crystal & space group & theory & net spin moment [μB per atom] \\
\hline
monoclinic ordered Ba0.25Ca1.75Zr3O8 & #8 & DFT (r2SCAN) & 0.00 \\
tetragonal BaS2 & #140 & r2SCAN+rVV10 & 0.00 \\
Zr2AlN & P63/mmc & DFT (PBEsol) & 0.00 \\
monoclinic HgGeSe & #11 & r2SCAN+rVV10 & 0.00 \\
monoclinic Mn3MoB4 & #6 & DFT (r2SCAN) & 0.94 \\
Hf3N4 & I4/mmm & DFT (r2SCAN) & 0.00 \\
triclinic Ga4PtMg3Ag8F28 & #1 & DFT (r2SCAN) & 0.00 \\
monoclinic AlSr2O3Br & #14 & DFT (r2SCAN) & 0.00 \\
olivine-type Cd2GeO4 & #62 & HSEsol & 0.00 \\
B19 IrW & - & DFT (r2SCAN) & 0.00 \\
Mg7WO8(O2)4 & P1 & DFT (r2SCAN) & 0.00 \\
ScZrFe4 & F-43m & DFT (r2SCAN) & 1.16 \\
cubic AgZrSc2 & #225 & DFT (r2SCAN) & 0.80 \\
orthorhombic Ta3TiSi2 & #42 & DFT (r2SCAN) & 0.00 \\
Hf2InC MAX phase & P63/mmc & r2SCAN+rVV10 & 0.00 \\
monoclinic BiTeSe4 & #10 & optB86b-vdW & 0.00 \\